| Compound | Space group | Case | Functional | Remark | Result |
|---|---|---|---|---|---|
| Ba2SrNa | Cmmm | - | DFT (PBEsol) | doubtful: it relaxed to a cell whose proportions differ from the given one's by over 8% | softest optical mode frequency at q = 0 (negative if unstable) 42.68 1/cm; e-ph resistivity at room temperature (I ∥ ab) 56.12 μΩ-cm; ρc (phonon-limited, 300 K) 113.6 μΩ-cm; electron-phonon coupling parameter 0.471; conduction-electron mean free path at room temperature 5.256 nm |
| Fe2CoGe | P4/mmm | +1% biaxial strain in the (100) plane | r2SCAN meta-GGA | - | softest optical mode frequency at q = 0 (negative if unstable) 157.7 1/cm |
| LaWN3 | Pmc21 | - | r2SCAN meta-GGA | - | softest optical mode frequency at q = 0 (negative if unstable) -63.17 1/cm; mean high-frequency relative permittivity 11.23; static refractive index n(0) averaged over directions 3.352 |
| BaPdH6 | R-3m | - | r2SCAN meta-GGA | - | softest optical mode frequency at q = 0 (negative if unstable) 80.41 1/cm |